PET-OMat-S (machine-learned potential) run on Sc2SbSe (R-3m) finished: bulk modulus = 73 GPa
DFT-PBEsol run on HgZn3S2Se2 (Amm2) finished: bulk modulus = 66 GPa
PET-OMat-S (machine-learned potential) run on BeMg4SSe4 (R3m) finished: bulk modulus = 50 GPa
MACE-MPA-0 (machine-learned potential) run on Pb3MgS2Se2 (R-3m) finished: bulk modulus = 50 GPa
PET-OMat-S (machine-learned potential) run on La2Ag3Ga (Cm) finished: bulk modulus = 55 GPa
DFT-HSE06 run on Co2Pt2IrAl (P4mm) finished: bulk modulus = 193 GPa
DFT-PBEsol run on Y6InBiCO (F-43m) finished: bulk modulus = 85 GPa
DFT-PBEsol run on In4AlP4Bi (Imm2) finished: bulk modulus = 61 GPa